Computed values

ordered MnCo2Ge0.5Si0.5 (R-3m, rhombohedral) by phonons alone in PBEsol, with the spins held in order, at 300 K -> electron MFP for e-ph scattering ℓ_e-ph(300 K) 12.3 nm, electron-phonon resistivity ρ_e-ph at T = 300 K 11.46 uOhm cm
Fe2CoNi8 (C2/m, monoclinic) by phonons alone in PBEsol, with the spins held in order, at 300 K -> electron MFP for e-ph scattering ℓ_e-ph(300 K) 70.2 nm, electron-phonon resistivity ρ_e-ph at T = 300 K 2.23 uOhm cm
GdFeNi4 (Pmma, orthorhombic) by phonons alone in PBEsol, with the spins held in order, at 300 K -> electron MFP for e-ph scattering ℓ_e-ph(300 K) 14.3 nm, electron-phonon resistivity ρ_e-ph at T = 300 K 16.98 uOhm cm
Fe13Si3 (Pm-3m, cubic) by phonons alone in PBEsol, with the spins held in order, at 300 K -> electron MFP for e-ph scattering ℓ_e-ph(300 K) 4.4 nm, electron-phonon resistivity ρ_e-ph at T = 300 K 30.82 uOhm cm
Fe6Ga2B (P-62m, hexagonal) by phonons alone in PBEsol, with the spins held in order, at 300 K -> electron MFP for e-ph scattering ℓ_e-ph(300 K) 9.0 nm, electron-phonon resistivity ρ_e-ph at T = 300 K 20.71 uOhm cm
iron palladium (FePd) (P4/mmm, tetragonal) by phonons alone in PBEsol, with the spins held in order, at 300 K -> electron MFP for e-ph scattering ℓ_e-ph(300 K) 54.9 nm, electron-phonon resistivity ρ_e-ph at T = 300 K 3.50 uOhm cm